Simulation summary

## the product complex of the gas-phase ligand exchange RuOF4 + TiCl4 → RuOClF3 + TiCl3F, singlet
ωB97X-D3(BJ) results
Mayer bond index of the additional O–Cl bond joining the two reactants: 0.14
sum of Hirshfeld charges on the atoms of the first reactant: -0.03 e